Computed values

bare TiN(100) surface, reaction Ru(cymene)(chd) → Ru(cymene)* + chd* (Ru(cymene)(chd) = (1,3-cyclohexadiene)(p-cymene)ruthenium) at a full inhibitor layer of acetic acid (bound by AcOH → C2H3O2* + ½ H2; 5.6 per nm²), A = 1.78 nm², P = 10 Pa
functional: transition-state theory on r2SCAN+rVV10
remark: not checked against measurements; a surface atom is drawn up, over an unknown barrier; from a constrained structure, not a true saddle; its electronic state is in doubt; the final products' energy is unknown; the inhibitors move aside, over an unknown barrier; with estimated vibrations
log10 of the site-normalized net reaction rate in s⁻¹ at 150 °C, with competing channels neglected: -71.5
log10 of the site-normalized net reaction rate in s⁻¹ at 250 °C, with competing channels neglected: -58.3
log10 of the site-normalized net reaction rate in s⁻¹ at 350 °C, with competing channels neglected: -49.3

(001)-oriented monoclinic HfO2 with an aminated surface of 3.8 NH2 bridges and 3.8 OH bridges per nm², reaction Mo(CO)6 → Mo(CO)5* + CO, A = 1.06 nm², P = 10 Pa
functional: transition-state theory on HSE06-D3(BJ)//r2SCAN+rVV10
remark: r2SCAN+rVV10 missed its lab check on sticking probabilities; the slab has a lower form
log10 of the site-normalized net reaction rate in s⁻¹ at 150 °C, with competing channels neglected: -7.6
log10 of the site-normalized net reaction rate in s⁻¹ at 250 °C, with competing channels neglected: -6.2
log10 of the site-normalized net reaction rate in s⁻¹ at 350 °C, with competing channels neglected: -5.2
log10 of the site-normalized net reaction rate in s⁻¹ at 450 °C, with competing channels neglected: -4.4

Ru(0001) (clean surface), reaction HfCp2Me2 → Hf(C5H5)Me2* + C5H5* (HfCp2Me2 = bis(cyclopentadienyl)dimethylhafnium) at a full inhibitor layer of acetic acid (bound by AcOH → C2H3O2* + ½ H2; 7.6 per nm²), A = 1.57 nm², P = 10 Pa
functional: transition-state theory on optB88-vdW//r2SCAN+rVV10
remark: not checked against measurements; a structure isn't fully relaxed; a surface atom is drawn up, over an unknown barrier; from a constrained structure, not a true saddle; the final products' energy is unknown; the inhibitors move aside, over an unknown barrier; the top may be a constrained point on the way into the layer; with estimated vibrations
log10 of the site-normalized net reaction rate in s⁻¹ at 150 °C, with competing channels neglected: -72.8
log10 of the site-normalized net reaction rate in s⁻¹ at 250 °C, with competing channels neglected: -59.5
log10 of the site-normalized net reaction rate in s⁻¹ at 350 °C, with competing channels neglected: -50.5

W(110) (clean surface), reaction MoO2Br2 → MoO2Br* + Br* at a full inhibitor layer of (dimethylamino)trimethylsilane (bound by SiMe3(NMe2) → SiC5H14N* + ½ H2; 2.0 per nm²), less one molecule per cell,, A = 1.48 nm², P = 10 Pa
functional: transition-state theory on r2SCAN+rVV10
remark: not checked against measurements; with estimated vibrations
log10 of the site-normalized net reaction rate in s⁻¹ at 250 °C, with competing channels neglected: 4.1
log10 of the site-normalized net reaction rate in s⁻¹ at 400 °C, with competing channels neglected: 4.0
log10 of the site-normalized net reaction rate in s⁻¹ at 550 °C, with competing channels neglected: 3.9